DFT results

The reaction O-H* + HfCp2Cl2 → O-Hf(C5H5)Cl2* + CpH (HfCp2Cl2 = dichlorobis(cyclopentadienyl)hafnium) at a full inhibitor layer of (dimethylamino)trimethylsilane (bound by SiMe3(NMe2) + H* → SiC3H9* + C2H7N; 2.8 per nm²) on a-SiO₂ (4.1 OH/nm²) (surface cell area 1.45 nm²) was studied in ωB97M-V//r²SCAN+rVV10 (remark: not checked against measurements; a spectator ligand has slipped on or left its metal; one patch of a glass that a learned potential made; the slab has a lower form), where its reaction energy with the products still adsorbed, referenced to the separated reactants equals 2.86 eV. the reaction Ti(CH3CH(CH3)O)(CH3C(CH3)O)* → Ti(CH3CH(CH3)O)* + CH3C(CH3)O* on Si/Ti-terminated C54-TiSi2(131) (axes a < b < c) was studied in optB88-vdW//rev-vdW-DF2 (remark: this method puts whole depositions too far uphill), where its ΔE of reaction with adsorbates at infinite separation equals 1.05 eV. Nb in Im-3m (in shear on (001) along [100], other stresses relaxed) was studied in r²SCAN (remark: the structure may change to another form before the highest stress), where its bond length d of the most stretched Nb–Nb pair at a shear strain of 17.5% equals 3.043 angstrom, its bond length d of the most stretched Nb–Nb pair at a shear strain of 21% equals 3.083 angstrom, its bond length d of the most stretched Nb–Nb pair at a shear strain of 24.5% equals 3.123 angstrom, its bond length d of the most stretched Nb–Nb pair at a shear strain of 28% equals 3.164 angstrom and its bond length d of the most stretched Nb–Nb pair at a shear strain of 29.8% equals 3.185 angstrom. Within transition-state theory on r²SCAN+rVV10, MoO2Br2 adsorbed on a full inhibitor layer of (dimethylamino)trimethylsilane (bound by SiMe3(NMe2) → SiC5H14N* + ½ H2; 2.0 per nm²), less one molecule per cell, on Mo (110), bare (surface cell area 1.54 nm²) (remark: not checked against measurements; with estimated vibrations) is found to have an Arrhenius desorption activation energy of the intact molecule at 400 °C of 5.75 eV, a log10(ν_des / s⁻¹) for desorption of the intact molecule at 400 °C of 18.2, a log10 k_des (k_des in s⁻¹) for desorption of the intact molecule at 250 °C of -37.3, a log10 k_des (k_des in s⁻¹) for desorption of the intact molecule at 400 °C of -24.9 and a log10 k_des (k_des in s⁻¹) for desorption of the intact molecule at 550 °C of -17.0.